DFT results

orthorhombic MnSiTi in No. 62
functional: r2SCAN
D_calc: 5.12 g/cm³
formation energy with respect to competing phases: 13 meV/atom
atomisation energy per atom: 4.85 eV atom⁻¹
density of states at the Fermi level: 0.21 per eV per atom

hexagonal Be3Ru in No. 194
functional: r2SCAN
D_calc: 5.75 g/cm³
atomisation energy per atom: 4.75 eV atom⁻¹
density of states at the Fermi level: 0.268 per eV per atom

trigonal Cr9Si2O15(CH3)2(BO3) in No. 143
functional: r2SCAN+U+rVV10
D_calc: 3.26 g/cm³
formation energy with respect to competing phases: 55 meV/atom

tetragonal IrOs4 in No. 87
functional: r2SCAN
D_calc: 22.48 g/cm³
formation energy with respect to competing phases: 105 meV/atom
atomisation energy per atom: 7.83 eV atom⁻¹
density of states at the Fermi level: 0.71 per eV per atom

trigonal B8CdHgNbTlZr4 in No. 156
functional: PBEsol
D_calc: 8.50 g/cm³
formation energy with respect to competing phases: 58 meV/atom
density of states at the Fermi level: 0.28 per eV per atom

rhombohedral B6P in No. 166
functional: r2SCAN
D_calc: 2.61 g/cm³
formation energy with respect to competing phases: -188 meV/atom
lab value: density 2.6 g/cm³ (crystal or theoretical maximum density)

monoclinic CuGa3Ge6Lu6Ni2Y6 in No. 6
functional: r2SCAN
D_calc: 7.59 g/cm³
formation energy with respect to competing phases: 70 meV/atom
atomisation energy per atom: 4.75 eV atom⁻¹
density of states at the Fermi level: 0.47 per eV per atom

trigonal B8CdHgPbZr5 in No. 156
functional: r2SCAN
D_calc: 8.12 g/cm³
formation energy with respect to competing phases: 42 meV/atom
atomisation energy per atom: 5.95 eV atom⁻¹
density of states at the Fermi level: 0.21 per eV per atom

tetragonal BeF4Zn in No. 141
functional: r2SCAN
D_calc: 4.21 g/cm³
formation energy with respect to competing phases: 50 meV/atom
atomisation energy per atom: 4.46 eV atom⁻¹

rhombohedral IrLa2 in No. 166
functional: r2SCAN
D_calc: 7.90 g/cm³
formation energy with respect to competing phases: -19 meV/atom
density of states at the Fermi level: 0.93 per eV per atom

Cd17Te2 in P321
functional: r2SCAN+rVV10
D_calc: 7.71 g/cm³
formation energy with respect to competing phases: 66 meV/atom
atomisation energy per atom: 1.50 eV atom⁻¹
density of states at the Fermi level: 0.21 per eV per atom

tetragonal Bi2MgO4 in No. 135
functional: r2SCAN+rVV10
D_calc: 7.60 g/cm³
formation energy with respect to competing phases: 23 meV/atom
atomisation energy per atom: 4.42 eV atom⁻¹

tetragonal AlBaGa2LiN4 in No. 84
functional: r2SCAN+rVV10
D_calc: 5.42 g/cm³
formation energy with respect to competing phases: 25 meV/atom
atomisation energy per atom: 4.58 eV atom⁻¹

Sr2ZnTaO5F in Pc
functional: r2SCAN+rVV10
D_calc: 6.70 g/cm³
atomisation energy per atom: 5.99 eV atom⁻¹

ReTe2 in P-1
functional: rev-vdW-DF2
D_calc: 9.45 g/cm³
formation energy with respect to competing phases: 58 meV/atom
lab value: ReTe2 (orthorhombic, Pbca): density 9.712 g/cm³ (calculated from lattice constants)

cubic RhSn16Sr32 in No. 229
functional: r2SCAN
D_calc: 3.91 g/cm³
formation energy with respect to competing phases: 52 meV/atom
atomisation energy per atom: 3.04 eV atom⁻¹

tetragonal Co4Li3Sc5 in No. 123
functional: r2SCAN
D_calc: 3.75 g/cm³
formation energy with respect to competing phases: 2 meV/atom
atomisation energy per atom: 3.84 eV atom⁻¹
density of states at the Fermi level: 0.39 per eV per atom

monoclinic HfLu2S6Sr in No. 12
functional: r2SCAN+rVV10
D_calc: 5.54 g/cm³
formation energy with respect to competing phases: 72 meV/atom
atomisation energy per atom: 5.80 eV atom⁻¹

trigonal Au4B2Ca3F32 in No. 143
functional: r2SCAN+rVV10
D_calc: 4.22 g/cm³
formation energy with respect to competing phases: 27 meV/atom
atomisation energy per atom: 3.68 eV atom⁻¹

trigonal As13Ho14Si3 in No. 164
functional: r2SCAN
D_calc: 7.95 g/cm³
formation energy with respect to competing phases: 33 meV/atom
density of states at the Fermi level: 0.11 per eV per atom

trigonal Cu2GaY3 in No. 164
functional: r2SCAN
D_calc: 5.95 g/cm³
formation energy with respect to competing phases: 42 meV/atom
atomisation energy per atom: 4.21 eV atom⁻¹
density of states at the Fermi level: 0.53 per eV per atom

BaScO2F in P4/mmm
functional: r2SCAN
D_calc: 5.37 g/cm³
formation energy with respect to competing phases: 75 meV/atom
atomisation energy per atom: 6.24 eV atom⁻¹

orthorhombic LaN2Y in No. 33
functional: r2SCAN
D_calc: 5.45 g/cm³
formation energy with respect to competing phases: 102 meV/atom
atomisation energy per atom: 6.05 eV atom⁻¹

Mg3ZnO4 in C2/m
functional: r2SCAN
D_calc: 4.47 g/cm³
formation energy with respect to competing phases: 23 meV/atom
atomisation energy per atom: 4.86 eV atom⁻¹

orthorhombic CdPt in No. 51
functional: r2SCAN
D_calc: 14.93 g/cm³
formation energy with respect to competing phases: 35 meV/atom
atomisation energy per atom: 3.74 eV atom⁻¹
density of states at the Fermi level: 0.27 per eV per atom

Pd2Te3Se in P63mc
functional: r2SCAN
D_calc: 7.74 g/cm³
formation energy with respect to competing phases: 27 meV/atom
atomisation energy per atom: 3.23 eV atom⁻¹
density of states at the Fermi level: 0.42 per eV per atom

trigonal Co2CuHf3InSb2 in No. 156
functional: r2SCAN
D_calc: 10.62 g/cm³
atomisation energy per atom: 4.95 eV atom⁻¹

tetragonal O4TiV in No. 82
functional: r2SCAN+U
D_calc: 4.42 g/cm³
formation energy with respect to competing phases: 19 meV/atom

monoclinic Ge3HgO24P6Sr2 in No. 12
functional: r2SCANh
D_calc: 4.47 g/cm³

monoclinic BMgO3Rb in No. 12
functional: r2SCAN
D_calc: 2.98 g/cm³
formation energy with respect to competing phases: 57 meV/atom
atomisation energy per atom: 5.41 eV atom⁻¹

tetragonal GaScY in No. 139
functional: r2SCAN
D_calc: 4.68 g/cm³
formation energy with respect to competing phases: 16 meV/atom
atomisation energy per atom: 4.22 eV atom⁻¹
density of states at the Fermi level: 0.48 per eV per atom

CdZnAsCl in Pna21
functional: r2SCAN
D_calc: 4.61 g/cm³
formation energy with respect to competing phases: 36 meV/atom
atomisation energy per atom: 2.29 eV atom⁻¹